DFT results

With HSE06-D3(BJ)//r2SCAN+rVV10, we obtain for the reaction O-H* + HfCl4 → O-HfCl3* + HCl at a full inhibitor layer of imidazole (bound by imidazole + OH* → C3H3N2* + H2O; 3.3 per nm²) on amorphous HfO2 surface bearing 6.7 OH groups per nm² (slab cell with a surface area of 1.19 nm²) (remark: not checked against measurements; one patch of a glass that a learned potential made) a reaction energy with the products still adsorbed, referenced to the separated reactants of -1.43 eV. Calculations on the reaction SiH2I2 → SiH2I* + I* at a full inhibitor layer of aniline (bound by aniline → C6H6N* + ½ H2; 2.7 per nm²), less one molecule per cell, on W (110), bare (slab cell with a surface area of 1.48 nm²) with r2SCAN+rVV10 (remark: not checked against measurements; its electronic state is in doubt) yield a reaction energy with the products still adsorbed, referenced to the separated reactants of -4.64 eV. With rev-vdW-DF2//r2SCAN+rVV10, we obtain for the reaction Ru(C5H5)Et(CO)* + H2 → RuH(C5H5)(CO)* + C2H6 on AlN(0001), with NH2 on three in four of the top Al atoms and NH3 on the rest, carrying the product of RuCpEt(CO)2 → Ru(C5H5)Et(CO)* + CO (slab cell with a surface area of 1.00 nm²) (remark: not checked against measurements; the polar slab has an unscreened field; the precursor's own reaction is doubtful) an energy of the separated products relative to the separated reactants of -0.89 eV. Calculations on the reaction Zr(NMe2)4 → Zr(NMe2)3* + NMe2* (Zr(NMe2)4 = tetrakis(dimethylamido)zirconium) at a full inhibitor layer of butanethiol (bound by BuSH + OH* → C4H9S* + H2O; 3.0 per nm²), less one molecule per cell, on hydroxylated monoclinic ZrO2(-111), with 4.5 bridging OH per nm² (1.33 nm² cell) with r2SCAN+rVV10 (remark: not checked against measurements; in the adsorbed product the ligand only bridges to the surface) yield a reaction energy with the products still adsorbed, referenced to the separated reactants of -2.00 eV. With HSE06-D3(BJ)//r2SCAN+rVV10, we obtain for the reaction O-H* + Ru(EtCp)2 → O-Ru(EtCp)* + EtCpH (Ru(EtCp)2 = bis(ethylcyclopentadienyl)ruthenium) at a full inhibitor layer of 3-hexyne (bound by hexyne + H* → C6H11*; 2.7 per nm²), less one molecule per cell, on amorphous WO3 with 4.1 OH per nm² (a model of tungsten's native oxide) (1.46 nm² cell) (remark: not checked against measurements; one patch of a glass that a learned potential made) a reaction energy with the products still adsorbed, referenced to the separated reactants of 1.13 eV. Calculations on the reaction Si-H* + MoOCl4 → Si-Cl* + MoHOCl3 on Si0.5Ge0.5(100)-(2×1):H (1 H per dimer atom) (slab cell with a surface area of 1.22 nm²) with r2SCAN+rVV10 (remark: not checked against measurements; one random arrangement of the alloy) yield a reaction energy with the products still adsorbed, referenced to the separated reactants of -0.47 eV, an energy of the separated products relative to the separated reactants of -0.23 eV and a product desorption energy of 0.24 eV. Calculations on the reaction Co(iPr-amd)2 → C16H33CoN4* + H* (by C-H scission, with the H going to the surface's N; Co(iPr-amd)2 = bis(N,N'-diisopropylacetamidinato)cobalt) on TiN (100), bare (slab cell with a surface area of 1.78 nm²) with rev-vdW-DF2//r2SCAN+rVV10 (remark: not checked against measurements) yield a reaction energy with the products still adsorbed, referenced to the separated reactants of -1.78 eV. With optB88-vdW//r2SCAN+rVV10, we obtain for the reaction Si-H* + RuO4 → Si-(RuO4·H)* on Si(100)-(2×1) surface with one NH2 and one H per dimer and all NH2 groups aligned on one side of the row (slab cell with a surface area of 1.18 nm²) (remark: not checked against measurements) a reaction energy to the adsorbed products relative to the separated reactants (annealed surface) of -4.01 eV. Calculations on the reaction HfCl4 → HfCl3* + Cl* on clean β-Mo2N-type tetragonal W2N(001) (slab cell with a surface area of 1.46 nm²) with optB88-vdW//r2SCAN+rVV10 (remark: not checked against measurements; a structure isn't fully relaxed; its electronic state is in doubt; the slab has a lower form) yield a reaction energy with the products still adsorbed, referenced to the separated reactants of -3.26 eV. Calculations on the reaction [C8H17O3P]H* + Hf(NMe2)4 → [C8H17O3P]Hf(NMe2)3* + HNMe2 (Hf(NMe2)4 = tetrakis(dimethylamido)hafnium) at a full inhibitor layer of octylphosphonic acid (bound by OctPO3H2 + OH* → PC8H18O3* + H2O; 4.1 per nm²) on amorphous SiO2 surface bearing 4.1 OH groups per nm² (slab cell with a surface area of 1.45 nm²) with optB88-vdW//r2SCAN+rVV10 (remark: not checked against measurements; a product has no bond to the surface, and might desorb; one patch of a glass that a learned potential made; other bonds change too; the slab has a lower form) yield an energy of the separated products relative to the separated reactants of -0.92 eV. With optB88-vdW//r2SCAN+rVV10, we obtain for the reaction O-H* + HfCl4 → O-HfCl3* + HCl at a full inhibitor layer of (dimethylamino)trimethylsilane (bound by SiMe3(NMe2) + H* → SiC3H9* + C2H7N; 2.8 per nm²) on OH-terminated wurtzite ZnO(0001) with a bridging hydroxyl density of 5.6 nm⁻² (slab cell with a surface area of 1.44 nm²) (remark: not checked against measurements; a surface atom is drawn up, over an unknown barrier; other bonds change too; the polar slab has an unscreened field) an energy of the separated products relative to the separated reactants of -0.83 eV. With optB88-vdW//r2SCAN+rVV10, we obtain for the reaction [C2H3O2]* + MoO2Cl2 → Cl* + [C2H3O2]MoO2Cl* at a full inhibitor layer of acetic acid (bound by AcOH → C2H3O2* + ½ H2; 7.2 per nm²) on bare Pt(111) (1.67 nm² cell) (remark: not checked against measurements; a product has no bond to the surface, and might desorb) a reaction energy with the products still adsorbed, referenced to the separated reactants of -0.59 eV.